{"formula": "4H-SiC", "sg": "P63mc", "case": "Ti on Si's site next to interstitial C, 4H polytype, charge -2, Cs symmetry", "xc": "HSE06 at r2SCAN's lattice", "length of the defect's C-C bond [Å]": 1.455}